{"formula": "monoclinic Na2ZrSiO5", "sg": "P21/c", "xc": "DFT-r2SCAN", "heat of formation [eV/atom]": -2.96}
{"formula": "orthorhombic LaTe3", "sg": "Cmcm", "xc": "optB86b-vdW", "heat of formation [eV/atom]": -1.11}
{"formula": "tetragonal YTi2Ir2", "sg": "I4/mmm", "xc": "DFT-r2SCAN", "heat of formation [eV/atom]": -0.90}
{"formula": "monoclinic NiV2O6", "sg": "C2/c", "xc": "r2SCAN+U", "heat of formation [eV/atom]": -2.11}
{"formula": "tetragonal MgPt2Al", "sg": "P4/mmm", "xc": "DFT-r2SCAN", "heat of formation [eV/atom]": -1.03}
{"formula": "orthorhombic CuMnVO4", "sg": "Cmcm", "xc": "r2SCAN+U+rVV10", "heat of formation [eV/atom]": -1.91}
{"formula": "trigonal Bi2Sn2Se5", "sg": "P-3m1", "xc": "HSE06+D3", "heat of formation [eV/atom]": -0.44}
{"formula": "Sr2ScSbO6", "sg": "P21/c", "xc": "DFT-r2SCAN", "heat of formation [eV/atom]": -2.96}
{"formula": "orthorhombic CaMgSi", "sg": "Pnma", "xc": "DFT-r2SCAN", "heat of formation [eV/atom]": -0.51}
{"formula": "orthorhombic Fe5Ni6Ga", "sg": "Immm", "xc": "DFT-r2SCAN", "heat of formation [eV/atom]": -0.14}
{"formula": "Mn4FeC2", "sg": "C2", "xc": "DFT-r2SCAN", "heat of formation [eV/atom]": 0.04}
{"formula": "α-Ti3O5", "xc": "r2SCAN+U", "heat of formation [eV/atom]": -3.21, "measured": "Ti3O5 (alpha): formation enthalpy = -2459.4 kJ/mol"}
{"formula": "SrSi7As10", "sg": "P1", "xc": "DFT-r2SCAN", "heat of formation [eV/atom]": -0.23}
{"formula": "rhombohedral Na3VO3S", "sg": "R3c", "xc": "DFT-r2SCAN", "heat of formation [eV/atom]": -2.12}
{"formula": "orthorhombic Y3Ni2Zn9", "sg": "Immm", "xc": "DFT-r2SCAN", "heat of formation [eV/atom]": -0.37}
{"formula": "trigonal PbSb2O6", "sg": "P-31m", "xc": "DFT-HSE06", "heat of formation [eV/atom]": -1.40}